First-principles data

At the time-dependent r2SCAN level, CdCr4Se8 (#216) shows an energy of the dominant peak in the electron energy-loss spectrum from time-dependent DFT of 19.6 eV.